First-principles data

With r2SCAN meta-GGA, we obtain for an O atom (bonded to 2 Ga and 1 Zn; 3.87 Å from the defect) at interstitial H (charge +1; as a hydroxyl; nearest metals Zn at 2.5 Å, Ga at 2.5 Å, Zn at 2.5 Å, Zn at 2.6 Å and Ga at 2.8 Å) in gallium zinc oxide (amorphous, 1 Ga per 1 Zn) (remark: not checked against measurements; a learned potential made the glass; includes a lasting rearrangement of the glass; without the cell's charged background, about 0.2 eV higher per unit of positive charge; with the core hole its sign may differ) an initial-state O 1s binding-energy shift (relative to its element's mean in the defect-free film) of 0.27 eV and an initial-state O 1s binding-energy shift (relative to the same atom without the defect) of 0.12 eV.
With r2SCAN meta-GGA, we obtain for an O atom (bonded to 2 In and 1 Ga; 3.49 Å from the defect) at an O vacancy with one H 3.5 Å away (charge -1; as H on metal; the missing O was bonded to 3 In and 1 Ga; the metals nearest to the vacant site are In at 1.6 Å, In at 1.8 Å, In at 2.2 Å, Zn at 3.5 Å and Ga at 3.6 Å) in amorphous InGaZnO₄ (remark: not checked against measurements; a learned potential made the glass; metals trap two of the electrons, and in HSE06 such forms are almost never as stable as charge +1; without the cell's charged background, about 0.2 eV higher per unit of positive charge; with the core hole its sign may differ) an initial-state O 1s binding-energy shift (relative to its element's mean in the defect-free film) of -0.17 eV and an initial-state O 1s binding-energy shift (relative to the same atom without the defect) of -0.02 eV.
Calculations on an O atom (bonded to 4 Zn; 2.86 Å from the defect) at an O vacancy holding one H (charge +1; as H on metal; the missing O was bonded to 4 Zn; nearest metals Zn at 1.9 Å, Zn at 2.0 Å, Zn at 2.0 Å, Zn at 2.6 Å and In at 3.0 Å) in amorphous In-Zn oxide (In:Zn = 1:5) with r2SCAN meta-GGA (remark: not checked against measurements; a learned potential made the glass; without the cell's charged background, about 0.2 eV higher per unit of positive charge; with the core hole its sign may differ) yield an initial-state O 1s binding-energy shift (relative to its element's mean in the defect-free film) of 0.32 eV and an initial-state O 1s binding-energy shift (relative to the same atom without the defect) of 0.04 eV.